First-principles data

Crystal & System & Method & Remark & Result \\
\hline
surface reaction SiBrN(CH$_3$)$_2$* → N(CH$_3$)$_2$* + SiBr* on the Si termination of TiSi(210) indexed with b < c < a & - & optB88-vdW//rev-vdW-DF2 & the same calculation in rev-vdW-DF2 missed its lab check & transition-state energy relative to the adsorbed reactant 0.85 eV \\
a-GaZnO (Ga:Zn = 1:2) & Zn atom (neighbours O at 1.88, 1.94, 1.97 and 2.01 Å; nearest metal Ga at 2.98 Å; 5.96 Å from the defect) at an O vacancy holding one H (charge 0; as H on metal; the missing O was bonded to 4 Zn; nearest metals Zn at 1.7 Å, Zn at 2.0 Å, Zn at 2.3 Å, Zn at 2.7 Å and Zn at 3.2 Å) & DFT (r2SCAN) & not checked against measurements; a learned potential made the glass; it may ionize in a larger cell; the isotropic part lacks core polarization; this form is never the stable one in HSE06 & Fermi contact term a$_{iso}$ for ⁶⁷Zn 15.1 MHz; smallest-magnitude principal value of the ⁶⁷Zn hyperfine tensor 13.7 MHz; principal ⁶⁷Zn HFCC (middle in magnitude) 14.3 MHz; largest-magnitude principal value of the ⁶⁷Zn hyperfine tensor 17.2 MHz \\